First-principles data

| Formula | Space group | Theory | Remark | Energy of mixing from V3Sb2 and V3Bi2 in the R-3m structure [meV/atom] |
|---|---|---|---|---|
| V6BiSb3 | R3m, rhombohedral | DFT-LDA | doubtful: the cell and its end members may not have kept one structure | 16.31 |